PBE run on ordered CdS0.5Se0.5 (space group R3m, no. 160), R3m site ordering, fraction of unlike pairs = 38% finished: mean atomic volume = 27.9 Å³/atom
r²SCAN+rVV10 run on MoReSe4 (space group P-6m2, no. 187) (remark: doubtful: it includes the strain energy of another functional's geometry) finished: heat of formation = -0.44 eV atom⁻¹